Calculated properties

Within r2SCAN molecular dynamics, the recoil ejection of ZrF from the surface of fluorinated m-ZrO2(-111) slab with F coverage of 18.0 nm⁻² (collective outward surface-normal recoil of 17.5 eV on ZrF with its co-shared ligands, 3 Zr-O, 3 Zr-F and 1 F-Zr substrate bonds, Zr 2.30 Å below the highest atom, 1.33 nm² cell, 0 K, one trajectory, ejecta = kicked atoms and ligands that came along, less those that separated) (remark: may be off, as the trajectory didn't conserve energy well) is found to have a vertical rise of the escaping fragment at 9.58 fs of 0.52 Å, a vertical rise of the escaping fragment at 20.17 fs of 1.05 Å, a vertical rise of the escaping fragment at 31.73 fs of 1.57 Å, a vertical rise of the escaping fragment at 43.32 fs of 2.05 Å, a vertical rise of the escaping fragment at 56.1 fs of 2.51 Å and a vertical rise of the escaping fragment at 73.77 fs of 3.04 Å.
Within r2SCAN molecular dynamics, the recoil ejection of HfF5 from the surface of monoclinic HfO2(-111), starting from the bare surface, with 2 F put in place of O at 10.7 per nm² (kick along the outward normal to the group HfF5 as a whole with ligands that it shared with its neighbours, which has 2 Hf-F and 3 F-Hf bonds to the surface and whose Hf lies 1.89 Å below the highest atom, 1.31 nm² cell at 0 K, one trajectory after a recoil of 8.789 eV, the departing fragment being the kicked atoms with any ligands that hung on them, less any that have broken away) (remark: may be off, as the trajectory didn't conserve energy well) is found to have a vertical rise of the escaping fragment at 23.04 fs of 0.55 Å, a vertical rise of the escaping fragment at 47.04 fs of 1.02 Å, a vertical rise of the escaping fragment at 80.04 fs of 1.53 Å, a vertical rise of the escaping fragment at 121.62 fs of 2.01 Å, a vertical rise of the escaping fragment at 177.3 fs of 2.51 Å and a vertical rise of the escaping fragment at 242.74 fs of 3.02 Å.
The recoil ejection of SiCl2 from the surface of rearranged amorphous Si3N4 with NH2 and NH, then modified by adding 6.9 HCl per nm² (outward normal recoil of the entire SiCl2 group, E = 28.07 eV (2 Si-N bonds to the substrate, Si depth 4.09 Å from the topmost atom), 1.16 nm² lateral cell, 0 K, 1 trajectory, ejected fragment = kicked atoms + ligands carried along − any that split off) was studied in r2SCAN molecular dynamics (remark: a learned potential made the glass), where its vertical rise of the escaping fragment at 7.3 fs equals 0.53 Å, its vertical rise of the escaping fragment at 14.65 fs equals 1.04 Å, its vertical rise of the escaping fragment at 22.08 fs equals 1.51 Å, its vertical rise of the escaping fragment at 31.04 fs equals 2.03 Å, its vertical rise of the escaping fragment at 40.45 fs equals 2.54 Å and its vertical rise of the escaping fragment at 50.54 fs equals 3.05 Å.
Within r2SCAN molecular dynamics, the recoil ejection of ZnCl from the surface of (10-10) surface of wurtzite ZnO, originally clean, then Cl-substituted (O replaced by 2 Cl, 0.7 per nm²) (collective outward surface-normal recoil of 7.225 eV on ZnCl with its co-shared ligands, 2 Zn-O, 1 Zn-Cl and 1 Cl-Zn substrate bonds, Zn 1.71 Å below the highest atom, 1.34 nm² cell, 0 K, one trajectory, ejecta = kicked atoms and ligands that came along, less those that separated) (remark: may be off, as the trajectory didn't conserve energy well) is found to have a vertical rise of the escaping fragment at 202.6 fs of 3.52 Å and a vertical rise of the escaping fragment at 271.6 fs of 4.03 Å.
The recoil ejection of SiO2(OH)2 from the surface of 2×1-reconstructed Si0.5Ge0.5(100) with one H on each dimer atom, modified by adding O at 13.1 per nm² (kick along the outward normal to the group SiO2(OH)2 as a whole with ligands that it shared with its neighbours, which has 1 O-Ge and 1 O-Si bonds to the surface and whose Si lies 1.80 Å below the highest atom, 1.22 nm² cell at 0 K, one trajectory after a recoil of 12.43 eV, the departing fragment being the kicked atoms with any ligands that hung on them, less any that have broken away) was studied in r2SCAN molecular dynamics (remark: may be off, as the trajectory didn't conserve energy well), where its vertical rise of the escaping fragment at 184.32 fs equals 3.51 Å.
Within r2SCAN molecular dynamics, the recoil ejection of AlF from the surface of AlN(0001) with θ(F) = 3/4 ML, 1 ML being one per top Al (single trajectory, E_recoil = 13.7 eV, AlF with its bridging ligands kicked collectively along the outward normal, 3 Al–N + 1 F–Al bonds to the surface, Al depth 1.81 Å below the top atom, cell area 1.00 nm², 0 K, leaving fragment = kicked atoms + ligands still attached − any lost) is found to have a vertical rise of the escaping fragment at 104.63 fs of 3.53 Å, a vertical rise of the escaping fragment at 127.31 fs of 4.01 Å and a vertical rise of the escaping fragment at 163.78 fs of 4.50 Å.